Computed values

When gaseous YCl2(NEt2) (name: dichloro(diethylamido)yttrium) is calculated with binary-encounter-Bethe (BEB) theory on Hartree-Fock orbitals with an ωB97M-V threshold (remark: not checked against measurements), the total electron-impact ionization cross section at 10 eV is 0.375 Å², the total electron-impact ionization cross section at 12 eV is 0.831 Å², the total electron-impact ionization cross section at 15 eV is 3.31 Å², the total electron-impact ionization cross section at 20 eV is 8.33 Å², the total electron-impact ionization cross section at 30 eV is 15.4 Å² and the total electron-impact ionization cross section at 50 eV is 21.4 Å². We ran r²SCAN on HSE06 geometries on technetium at the gallium position in monoclinic Ga<sub>2</sub>O<sub>3</sub> (charge +2, spin 1, on the Ga site with 6 O at a mean 2.00 Å, about C1 symmetry, nucleus: Ga with 6 O at 1.91 to 2.16 Å, 3.14 Å from the atom with the most spin) (remark: the isotropic part lacks core polarization; in a test radical the isotropic part was over 25% off the all-electron value) and found that its gallium-69 contact hyperfine constant is 53.3 MHz and its ⁶⁹Ga anisotropic hyperfine parameter b (A∥ = a + 2b) is 1.93 MHz. We ran r2SCAN meta-GGA on the F–N complex (F(O)–N(O)) in cubic O3Sc2 (charge -1, C1 symmetry, atom: the defect's N, with 4 Sc as neighbours) and found that its highest local vibrational mode (LVM) frequency with only this atom allowed to move is 654 cm⁻¹, its ν̃_E (intermediate-stiffness axis, all other atoms fixed) is 511 cm⁻¹ and its lowest principal Einstein frequency of the atom with the rest of the lattice held fixed is 471 cm⁻¹. When the reaction 1/2 [Cu(iPr-amd)]2(g) + 1/2 H2O2(g) → Cu(s) + CH3CH(CH3)NC(CH3)NC(CH3)CH3(g) + H2O(g) (iPr-amd: N,N'-diisopropylacetamidinate) is calculated with ωB97M(2) with measured sublimation enthalpies (remark: the same calculation in ωB97M-V missed its lab check), the ΔH(298 K) of reaction is -0.94 eV.